Simulation summary

a-HfO2 (F coverage: 6.7 nm⁻²), reaction F* + Hf(NEtMe)4 → NEtMe* + HfF(NEtMe)3 (Hf(NEtMe)4 = tetrakis(ethylmethylamido)hafnium), 1.19 nm² supercell
functional: HSE06-D3(BJ)//r2SCAN+rVV10
remark: not checked against measurements; one patch of a glass that a learned potential made; the slab has a lower form
reaction energy (from the separated reactants to the adsorbed products): -2.52 eV
reaction energy (from the separated reactants to the separated products): -0.35 eV
desorption energy of the gaseous product: 2.17 eV